Calculated properties

crystal & system & functional & remark & ΔE^f (q = -2, EF = Ev, hydrostatic, ΔV/V0 = +1.5%) [meV] \\
\hline
cubic AsB & (Si_{As} + H_{i}) complex, global-minimum configuration found for each charge state & HSE06 & the pair may not be bound; not checked against measurements & -66 \\